Computed values

Task: estimate the GAM result for the neutral Cu_Al defect in Heusler AlCu2Hf (calculated in a cell of 32 atoms).
Answer: D(E) averaged from about 0.4 eV below to about 0.4 eV above E_F 0.283 states/eV per atom